C<sub>12</sub>H<sub>13</sub>CuN<sub>3</sub>O<sub>6</sub> [P-1, #2]
functional: r2SCAN+rVV10
magnetic moment: 0.00 μB/atom

F<sub>12</sub>Hg<sub>2</sub>Rb<sub>5</sub> [C2/m, #12]
functional: r²SCAN
magnetic moment: 0.16 μB/atom

CoGaTi<sub>2</sub> [P4/mmm, #123]
functional: r²SCAN
magnetic moment: 0.52 μB/atom

F<sub>8</sub>K<sub>2</sub>Ta [P-1, #2]
functional: r²SCAN
magnetic moment: 0.09 μB/atom

NiO<sub>5</sub>Se<sub>2</sub> [C2/c, #15]
functional: r2SCAN+U+rVV10
magnetic moment: 0.00 μB/atom

AuCuTi<sub>2</sub> [Pmma, #51]
functional: r²SCAN
magnetic moment: 0.00 μB/atom

F<sub>11</sub>NiPt<sub>2</sub> [Ibam, #72]
functional: r2SCAN+U+rVV10
magnetic moment: 0.21 μB/atom

Ca<sub>3</sub>Ni<sub>7</sub>Pt<sub>2</sub> [R-3m, #166]
functional: r²SCAN
magnetic moment: 0.25 μB/atom

NiVSe2 [P21/m]
functional: r²SCAN
magnetic moment: 0.27 μB/atom

C<sub>3</sub>V<sub>4</sub>Zn<sub>3</sub>Zr<sub>2</sub> [C2/c, #15]
functional: r²SCAN
magnetic moment: 0.08 μB/atom

Ba<sub>2</sub>BiCuS<sub>5</sub> [Cmc2<sub>1</sub>, #36]
functional: r2SCAN+rVV10
magnetic moment: 0.00 μB/atom

BaO<sub>3</sub>V [Cm, #8]
functional: r2SCAN+U
magnetic moment: 0.20 μB/atom

Na6CoS4 (sodium cobalt sulfide) [P6_3mc]
functional: r²SCAN
magnetic moment: 0.00 μB/atom

Ba<sub>4</sub>MnO<sub>12</sub>Pa<sub>3</sub> [Im-3m, #229]
functional: r²SCAN
magnetic moment: 0.30 μB/atom

CoNi<sub>5</sub> [Amm2, #38]
functional: r²SCAN
magnetic moment: 0.91 μB/atom

CrSe<sub>2</sub> [P-3m1, #164]
functional: r2SCAN+rVV10
magnetic moment: 0.77 μB/atom

Fe<sub>2</sub>MgO<sub>6</sub>Sn [R3, #146]
functional: r2SCAN+U
magnetic moment: 0.00 μB/atom

TlBaCeBr6 [P-31c]
functional: r2SCAN+U
magnetic moment: 0.11 μB/atom

C<sub>2</sub>Fe<sub>2</sub>Y [Fddd, #70]
functional: r²SCAN
magnetic moment: 0.00 μB/atom

Cs2MnI2Cl2 [C2/m]
functional: r2SCAN+U+rVV10
magnetic moment: 0.00 μB/atom

F<sub>6</sub>Fr<sub>2</sub>Gd [P-62m, #189]
functional: r²SCAN
magnetic moment: 0.89 μB/atom

Ag2AlSnTe4 [I-4]
functional: r2SCAN+rVV10
magnetic moment: 0.03 μB/atom

Rb2MnI4 [P21/m]
functional: r2SCAN+U+rVV10
magnetic moment: 0.00 μB/atom

In<sub>3</sub>Te<sub>6</sub>UY<sub>2</sub> [C2/m, #12]
functional: r2SCAN+rVV10
magnetic moment: 0.00 μB/atom